Computed values

At the PET-OMAD-S (machine-learned potential) level, a 2D form of AlN (uniaxial Δa/a0 = +0.8%, with a the shortest lattice vector) shows an energy relative to the unstrained cell of 0.813 meV/atom and a uniaxial stress, positive in tension of 0.803 N/m.
At the GFN1-xTB (tight binding) level, Bi5AsSe3Te3 (P3m1) (+1% biaxial strain in the (0001) plane) shows an energy relative to the unstrained cell of 1.075 meV/atom and a mean in-plane stress, positive in tension of 0.626 GPa.
At the MACE-MPA-0 (machine-learned potential) level, Cu₇InO₄ (C2/m) (biaxially strained by +2.25% in the (001) plane) shows an energy relative to the unstrained cell of 1.978 meV/atom and a mean in-plane stress, positive in tension of 0.963 GPa.
At the GGA-PBEsol level, Ruddlesden-Popper SnBa₂O₄ (I4/mmm) (biaxially strained by -3% in the (110) plane) shows an energy relative to the unstrained cell of 22.49 meV/atom and a mean in-plane stress, positive in tension of -7.571 GPa.
According to PW91, B1 InN (biaxially strained by +2.4% in the (001) plane) has an energy relative to the unstrained cell of 10.81 meV/atom and a mean in-plane stress, positive in tension of 5.266 GPa.
At the DFT-LDA level, cubic ZrBaO₃ (Pm3̄m) (biaxially strained by -0.75% in the (001) plane) shows an energy relative to the unstrained cell of 2.223 meV/atom and a mean in-plane stress, positive in tension of -3.061 GPa.
According to SevenNet-l3i5 (machine-learned potential), InAuMnZr (P4mm) (biaxially strained by +3% in the (110) plane) (remark: doubtful: it relaxed to a cell whose proportions differ from the given one's by over 8%) has an energy relative to the unstrained cell of 12.41 meV/atom and a mean in-plane stress, positive in tension of 3.306 GPa.
According to PET-OMat-S (machine-learned potential), Sc₃Y₂N₅ (R3̄m) (biaxially strained by -1.5% in the (0001) plane) has an energy relative to the unstrained cell of 7.581 meV/atom and a mean in-plane stress, positive in tension of -6.457 GPa.
According to GGA-PBEsol, Na₆Cl₅I (Cmmm) (biaxially strained by +1% in the (001) plane) has an energy relative to the unstrained cell of 0.398 meV/atom and a mean in-plane stress, positive in tension of 0.521 GPa.
According to PET-OMAD-S (machine-learned potential), β-Si3N4 (P63/m) (-1.5% biaxial strain in the (10-10) plane) has an energy relative to the unstrained cell of 6.657 meV/atom and a mean in-plane stress, positive in tension of -6.907 GPa.
According to Tersoff (force field), 51R-SiC (R3m) (+0.75% uniaxial strain along [0001]) has an energy relative to the unstrained cell of 0.976 meV/atom and a uniaxial stress, positive in tension of 4.117 GPa.
According to PET-OMat-S (machine-learned potential), VHf₃CN₃ (I4mm) (+1% equibiaxial strain in (001), other strain components zero) has an energy relative to the unstrained cell of 4.308 meV/atom and a mean in-plane stress, positive in tension of 5.913 GPa.
According to GGA-PBE, Ag₃TlSe₂ (C2/m) (biaxially strained by -2.4% in the (001) plane) has an energy relative to the unstrained cell of 4.248 meV/atom and a mean in-plane stress, positive in tension of -1.192 GPa.
According to PET-OMat-S (machine-learned potential), Cu6SeS5 (Cm) (-2.4% biaxial strain in the (010) plane, other dimensions held) has an energy relative to the unstrained cell of 11.60 meV/atom and a mean in-plane stress, positive in tension of -4.679 GPa.
According to GGA-PBE, In₆Se₇ (P2₁/m) (ε_[100] = -2%, uniaxial) has an energy relative to the unstrained cell of 1.659 meV/atom and a uniaxial stress, positive in tension of -0.980 GPa.
According to PBE+D3(BJ), PAsO₄ (Pnma) (biaxially strained by -2.4% in the (001) plane) has an energy relative to the unstrained cell of 4.693 meV/atom and a mean in-plane stress, positive in tension of -2.550 GPa.
According to rev-vdW-DF2, Bi₂S₃ (R3̄m) (biaxially strained by +0.75% in the (0001) plane) has an energy relative to the unstrained cell of 0.806 meV/atom and a mean in-plane stress, positive in tension of 0.697 GPa.
According to GGA-PBE, rhombohedral FeBiO₃ (R3c) (-4.5% equibiaxial strain in (0001), other strain components zero) (remark: not the ground state; doubtful) has an energy relative to the unstrained cell of 42.86 meV/atom.
According to Stillinger-Weber (force field), Zn₃STe₂ (C222) (biaxially strained by +1.2% in the (001) plane) has an energy relative to the unstrained cell of 2.246 meV/atom and a mean in-plane stress, positive in tension of 1.151 GPa.
According to rigid-ion Morse (force field), ordered Mg₀.₂Zn₀.₈O (I4̄) (+2% equibiaxial strain in (001), other strain components zero) has an energy relative to the unstrained cell of 8.294 meV/atom and a mean in-plane stress, positive in tension of 5.387 GPa.
At the PET-OMAD-S (machine-learned potential) level, anti-Th3P4-type La₄Sb₃ ([111] axis strained by -2.4%, remaining dimensions unchanged) shows an energy relative to the unstrained cell of 4.514 meV/atom and a uniaxial stress, positive in tension of -1.925 GPa.
At the r²SCAN level, Na4SeSO8 (F222) (-2.4% uniaxial strain along [100]) shows an energy relative to the unstrained cell of 1.731 meV/atom and a uniaxial stress, positive in tension of -1.746 GPa.
According to AM05, B1 ScN ([001] axis strained by +3%, remaining dimensions unchanged) has an energy relative to the unstrained cell of 11.48 meV/atom and a uniaxial stress, positive in tension of 10.46 GPa.
According to rigid-ion Morse (force field), Ca2SnO4 (Pbam) (-1.5% uniaxial strain along [001]) has an energy relative to the unstrained cell of 1.893 meV/atom and a uniaxial stress, positive in tension of -3.094 GPa.